Computed values

Within ωB97M-V//ωB97X-D3(BJ), H⁺ elimination from HOCl⁺ in vacuum to yield ClO (remark: not checked against measurements) is found to have a ΔE of dissociation at 0 K of 6.48 eV.
Within ωB97M-V//ωB97X-D3(BJ), the gas-phase dissociation AlH(NCO)⁻ → AlH + NCO⁻ (remark: not checked against measurements) is found to have a ΔE of dissociation at 0 K of 1.85 eV.
the gas-phase dissociation LaMe⁺ → La⁺ + CH3 was studied in ωB97M-V//ωB97X-D3(BJ) (remark: not checked against measurements; an atom's spin-orbit lowering may be too small), where its ΔE of dissociation at 0 K equals 2.81 eV.
CoCl(CO)₂⁺ → CoCl(CO)⁺ + CO (gas phase) was studied in ωB97M-V//ωB97X-D3(BJ) (remark: not checked against measurements), where its ΔE of dissociation at 0 K equals 1.13 eV.